Compound, Symmetry, System, Method, Result
KLiZnO2, C2/m, -, DFT-r2SCAN, mean phonon frequency (K) 135 cm-1; mean phonon frequency (Li) 471 cm-1; mean phonon frequency (Zn) 187 cm-1; mean phonon frequency (O) 371 cm-1
BaLa2Ta2N6, I4/mmm, at 300 K, DFT-r2SCAN, lattice thermal conductivity (a) 6.8 W/(m K); lattice thermal conductivity (b) 6.8 W/(m K); lattice thermal conductivity (c) 2.4 W/(m K)